We ran r²SCAN on GaPO₄ in #82 (remark: without LO-TO splitting) and found that its highest Γ-point phonon frequency is 1063 cm-1.